Computed values

amorphous InGaZnO4 of low density (5.24 g/cm³), In atom (bonded to 5 O at 2.04 to 2.14 Å), defect-free, quenched sample 4 by r2SCAN with semicore states (remark: such values missed their lab check, which had only other elements; a learned potential made the glass) → quadrupole coupling constant C_Q of ¹¹⁵In 242 MHz
a-InGaZnO (In:Ga:Zn = 4:1:1), In atom (bonded to 5 O at 2.10 to 2.24 Å), non-defective cell, melt-quench realization 4 by LAK on r2SCAN geometries (remark: such values missed their lab check, which had only other elements; a learned potential made the glass) → quadrupole coupling constant C_Q of ¹¹⁵In 241 MHz
a-InGaZnO (In:Ga:Zn = 2:1:1), In atom (bonded to 4 O and 1 H; to 5 O without the defect; 1.95 Å from the defect) at an O vacancy holding one H (charge -1; as H on metal; the missing O was bonded to 3 In and 1 Zn; nearest metals Zn at 1.9 Å, In at 2.2 Å, In at 2.2 Å, In at 2.8 Å and Zn at 3.5 Å) by LAK on r2SCAN geometries (remark: such values missed their lab check, which had only other elements; a learned potential made the glass; it may ionize in a larger cell; metals trap two of the electrons, and in HSE06 such forms are almost never as stable as charge +1; the sign means little, as η is near 1) → quadrupole coupling constant C_Q of ¹¹⁵In 227 MHz
a-InGaZnO (In:Ga:Zn = 3:1:2), In atom (bonded to 6 O at 2.12 to 2.25 Å), non-defective cell, melt-quench realization 5 by LAK on r2SCAN geometries (remark: such values missed their lab check, which had only other elements; a learned potential made the glass) → quadrupole coupling constant C_Q of ¹¹⁵In -171 MHz
a-InZnO (In:Zn = 1:3), In atom (with a share of the trapped electrons; neighbours O at 2.07, 2.12, 2.15 and 2.21 Å; nearest metal Zn at 2.84 Å; 2.03 Å from the defect) at an O vacancy (charge 0; the missing O was bonded to 2 In and 2 Zn; nearest metals Zn at 1.6 Å, In at 2.0 Å, Zn at 2.2 Å, In at 2.6 Å and Zn at 2.7 Å) by r2SCAN meta-GGA (remark: such values missed their lab check, which had only other elements; a learned potential made the glass; it may ionize in a larger cell; the sign means little, as η is near 1) → quadrupole coupling constant C_Q of ¹¹⁵In -149 MHz, η (EFG) 0.94
non-crystalline In2O3, In atom (bonded to 5 O; 3.61 Å from the defect) at an O vacancy (charge +2; the missing O was bonded to 4 In; nearest metals In at 2.3 Å, In at 2.5 Å, In at 2.5 Å, In at 2.6 Å and In at 3.1 Å) by r2SCAN meta-GGA (remark: such values missed their lab check, which had only other elements; a learned potential made the glass) → quadrupole coupling constant C_Q of ¹¹⁵In -215 MHz, η (EFG) 0.41
a-InGaZnO (In:Ga:Zn = 1:3:6), In atom (bonded to 6 O; 3.64 Å from the defect) at an O vacancy (charge +2; the missing O was bonded to 4 Zn; nearest metals Zn at 2.2 Å, Zn at 2.3 Å, Zn at 2.5 Å, Zn at 2.6 Å and Zn at 2.7 Å) by HSE06 on r2SCAN geometries (remark: such values missed their lab check, which had only other elements; a learned potential made the glass) → quadrupole coupling constant C_Q of ¹¹⁵In -101 MHz
a-InGaZnO (In:Ga:Zn = 2:1:2), In atom (bonded to 4 O; to 5 O without the defect; 2.40 Å from the defect) at an O vacancy holding one H (charge +1; as H on metal; the missing O was bonded to 1 In, 1 Ga and 1 Zn; nearest metals Ga at 1.6 Å, Zn at 2.0 Å, In at 2.4 Å, Zn at 3.5 Å and Zn at 3.7 Å) by LAK on r2SCAN geometries (remark: such values missed their lab check, which had only other elements; a learned potential made the glass) → quadrupole coupling constant C_Q of ¹¹⁵In 265 MHz
a-InGaO (In:Ga = 3:1), In atom (bonded to 6 O at 2.11 to 2.21 Å), non-defective cell, melt-quench realization 2 by r2SCAN with semicore states (remark: such values missed their lab check, which had only other elements; a learned potential made the glass) → quadrupole coupling constant C_Q of ¹¹⁵In 84 MHz
a-InGaZnO (In:Ga:Zn = 3:2:1), In atom (bonded to 5 O at 2.03 to 2.44 Å), non-defective cell, melt-quench realization 2 by r2SCAN with semicore states (remark: such values missed their lab check, which had only other elements; a learned potential made the glass) → quadrupole coupling constant C_Q of ¹¹⁵In -289 MHz
amorphous In-Ga-Zn oxide (In:Ga:Zn = 5:1:6), In atom (bonded to 5 O; 3.27 Å from the defect) at interstitial H (charge -1; as H on metal; nearest metals In at 1.9 Å, Zn at 1.9 Å, Zn at 3.0 Å, In at 3.1 Å and In at 3.3 Å) by LAK on r2SCAN geometries (remark: such values missed their lab check, which had only other elements; a learned potential made the glass; usually not the lowest form at this charge) → quadrupole coupling constant C_Q of ¹¹⁵In -95 MHz
amorphous In-Ga-Zn oxide (In:Ga:Zn = 1:1:4), In atom (bonded to 5 O at 2.09 to 2.19 Å), defect-free, quenched sample 4 by LAK on r2SCAN geometries (remark: such values missed their lab check, which had only other elements; a learned potential made the glass) → quadrupole coupling constant C_Q of ¹¹⁵In 294 MHz
a-InGaO (In:Ga = 1:5), In atom (neighbours O at 2.07, 2.08, 2.13, 2.15 and 2.15 Å; nearest metal Ga at 2.93 Å; 3.0 Å from the defect) at an O vacancy (charge +2; the missing O was bonded to 2 In and 2 Ga; nearest metals Ga at 2.0 Å, In at 2.4 Å, In at 3.0 Å, Ga at 3.1 Å and In at 3.3 Å) by LAK on r2SCAN geometries (remark: such values missed their lab check, which had only other elements; a learned potential made the glass; includes a lasting rearrangement of the glass) → quadrupole coupling constant C_Q of ¹¹⁵In 366 MHz, η (EFG) 0.18
a-InGaZnO (In:Ga:Zn = 10:1:1), In atom (bonded to 6 O; 3.17 Å from the defect) at interstitial H (charge -1; as a hydroxyl; nearest metals In at 2.6 Å, Zn at 2.6 Å, In at 2.7 Å, In at 2.8 Å and Zn at 2.9 Å) by r2SCAN meta-GGA (remark: such values missed their lab check, which had only other elements; a learned potential made the glass; it may ionize in a larger cell; metals trap two of the electrons, and in HSE06 such forms are almost never as stable as charge +1) → quadrupole coupling constant C_Q of ¹¹⁵In -233 MHz, η (EFG) 0.69
a-InGaZnO (In:Ga:Zn = 1:1:2), In atom (bonded to 6 O; 3.74 Å from the defect) at an O vacancy holding two H (charge 0; as two H on metals; the missing O was bonded to 1 In and 3 Zn; nearest metals Zn at 1.8 Å, In at 2.1 Å, Zn at 2.1 Å, Zn at 2.6 Å and Zn at 3.5 Å) by LAK on r2SCAN geometries (remark: such values missed their lab check, which had only other elements; a learned potential made the glass) → quadrupole coupling constant C_Q of ¹¹⁵In -334 MHz
amorphous In-Ga oxide (In:Ga = 1:2), In atom (neighbours O at 2.12, 2.15, 2.16 and 2.26 Å; H at 1.77 Å; nearest metal Ga at 2.99 Å; 1.77 Å from the defect) at interstitial H (charge -1; as H on metal; nearest metals In at 1.8 Å, Ga at 1.9 Å, Ga at 3.2 Å, In at 3.3 Å and Ga at 3.7 Å) by LAK on r2SCAN geometries (remark: such values missed their lab check, which had only other elements; a learned potential made the glass; usually not the lowest form at this charge) → quadrupole coupling constant C_Q of ¹¹⁵In -209 MHz, η (EFG) 0.55
a-InGaZnO (In:Ga:Zn = 4:2:3), In atom (bonded to 6 O; 3.57 Å from the defect) at interstitial H (charge -1; as H on metal; nearest metals In at 1.8 Å, Zn at 2.3 Å, In at 2.8 Å, Zn at 3.0 Å and Zn at 3.1 Å) by HSE06 on r2SCAN geometries (remark: such values missed their lab check, which had only other elements; a learned potential made the glass; usually not the lowest form at this charge) → quadrupole coupling constant C_Q of ¹¹⁵In -101 MHz
a-InGaZnO (In:Ga:Zn = 2:2:1), In atom (bonded to 5 O; to 4 O without the defect; 2.64 Å from the defect) at interstitial H (charge -1; as a hydroxyl; nearest metals In at 2.6 Å, In at 2.6 Å, In at 2.7 Å, Ga at 2.8 Å and In at 2.8 Å) by HSE06 on r2SCAN geometries (remark: such values missed their lab check, which had only other elements; a learned potential made the glass; it may ionize in a larger cell; metals trap two of the electrons, and in HSE06 such forms are almost never as stable as charge +1) → quadrupole coupling constant C_Q of ¹¹⁵In -340 MHz
amorphous In-Ga oxide (In:Ga = 2:1), In atom (bonded to 6 O; 3.26 Å from the defect) at an O vacancy (charge +2; the missing O was bonded to 1 In and 2 Ga; nearest metals Ga at 2.1 Å, In at 2.4 Å, Ga at 2.6 Å, In at 3.3 Å and In at 3.3 Å) by LAK on r2SCAN geometries (remark: such values missed their lab check, which had only other elements; a learned potential made the glass) → quadrupole coupling constant C_Q of ¹¹⁵In 220 MHz
amorphous In-Ga oxide (In:Ga = 1:1), In atom (bonded to 5 O; 2.86 Å from the defect) at interstitial H (charge +1; as a hydroxyl; nearest metals Ga at 2.4 Å, In at 2.7 Å, Ga at 2.8 Å, In at 2.9 Å and In at 3.1 Å) by LAK on r2SCAN geometries (remark: such values missed their lab check, which had only other elements; a learned potential made the glass; includes a lasting rearrangement of the glass) → quadrupole coupling constant C_Q of ¹¹⁵In 306 MHz